Simulation summary

Q: What does PBEsol give for a (100)-oriented surface of Ag<sub>5</sub>MgSr (I-4m2) (d<sub>slab</sub> = 10.8 Å)?
A: The γ<sub>surf</sub> is 1.0 J/m^2.

Task: estimate the r2SCAN result for a (10-10)-oriented surface of PtCaGe (P-62m) (d<sub>slab</sub> = 12.1 Å).
Answer: ⟨d<sub>NN</sub>⟩ 2.706 Å, separation of the film's two opposite outermost atomic planes 11.08 Å and min. internuclear distance 2.534 Å